Within r2SCAN, from the Fermi surface, YAl in Cmcm is found to have a mean plasma frequency of 3.87 eV.